When TiN(111) contact to 4H-SiC(0001) with interstitial Cl at the interface (impurity sheet density 0.76×10¹⁴ cm⁻²) is calculated with r2SCAN meta-GGA (remark: an idealized interface; this method failed its lab check on Si and Ge), the ΔSBH for electrons (doped − undoped) is -0.31 eV.